At the DFT-r2SCAN level, CsRbGa3 in I4/mmm shows an energy offset between the first and second valence bands of 0.69 eV.

At the r²SCAN+rVV10 level, Tl3Nd2TbTe6 in C2/m shows an energy offset between the first and second valence bands of 0.90 eV.

According to r²SCAN+rVV10, Cs2KAlAs2 in Ibam has an energy offset between the first and second valence bands of 0.26 eV.

At the DFT-r2SCAN level, AlAsO4 in I-4 shows an energy offset between the first and second valence bands of 0.00 eV.

At the DFT-r2SCAN level, NdDy3S6 in P21/m shows an energy offset between the first and second valence bands of 0.34 eV.

According to DFT-r2SCAN, ZnMoN2 in P6_3/mmc has an energy offset between the first and second valence bands of 0.93 eV.

According to r²SCAN+rVV10, Tl2CuRhBr6 in Fm-3m has an energy offset between the first and second valence bands of 0.00 eV.

According to r²SCAN+rVV10, KLi2NbSe4 in I-42m has an energy offset between the first and second valence bands of 0.07 eV.